cubic ScFeSb (space group F4̄3m, #216) was studied in r2SCAN, where its ΔHf equals -0.41 eV/atom.

orthorhombic HfSnO₄ (space group Cmmm, #65) was studied in DD-r2SCANH with spin-orbit coupling, where its calculated band gap equals 5.26 eV.

monoclinic Na₂SnSe₃ (space group Cc, #9) was studied in r2SCAN+rVV10, where its static εr equals 7.4.

orthorhombic Fe₄ZnB₄ (space group Pmmn, #59) was studied in r2SCAN, where its calculated density equals 7.04 g/cm3, its energy relative to competing phases equals 18 meV per atom, its atomization energy per atom equals 5.21 eV/atom and its density of states at the Fermi energy equals 0.39 per eV per atom.

Within r2SCAN, LiHF2 (space group Pnnm) is found to have a calculated density of 2.45 g/cm3, an energy relative to competing phases of 8 meV per atom and an atomization energy per atom of 3.87 eV/atom. As measured, LiHF2 (R-3m) has a density of 2.22 g/cm³.

Within r2SCAN, cubic Cs₂InCrI₆ (space group Fm3̄m, #225) is found to have a ΔHf of -1.10 eV/atom.

Within r2SCAN+rVV10, tetragonal KNaTe (space group P4/nmm, #129) is found to have a ΔHf of -1.20 eV/atom.

Sc2TlC (space group P63/mmc) was studied in isotropic Eliashberg theory in PBEsol, where its superconducting Tc within the isotropic approximation to Eliashberg theory equals 0.0 K.

Within r2SCAN, wurtzite GaN (space group P6₃mc, #186) is found to have a static εr of 9.9. Experimentally, it has a static permittivity of 9 (hexagonal, 298 K).

K2ZnSnSe4 (space group I-42m) was studied in r2SCAN, where its mean atomic volume equals 27.6 Å³ per atom.

Within r2SCAN+rVV10, monoclinic LiAlH₄ (space group P2₁/c, #14) is found to have a Raman scattering efficiency of the strongest peak in the 1500–3000 cm⁻¹ range of 586.5 10⁻⁹ per cm and steradian.

Within r2SCAN+rVV10, rhombohedral Ag₂IrNbS₄ (space group R3m, #160) (remark: or more) is found to have a hole effective mass in the heaviest direction of 50 m_e.

monoclinic Ba₂Sn(BO₃)₂ (space group C2/m, #12) was studied in r2SCAN, where its ΔHf equals -2.58 eV/atom.

Within r2SCAN, orthorhombic Al₂CO (space group Pmc2₁, #26) is found to have a ΔHf of -1.44 eV/atom.

Within HSE06, orthorhombic GaAsH₂Cl₂ (space group Pmmn, #59) is found to have a calculated band gap of 3.74 eV.

Within HSE06, cubic AcGaO₃ (space group Pm3̄m, #221) is found to have a calculated band gap of 4.94 eV.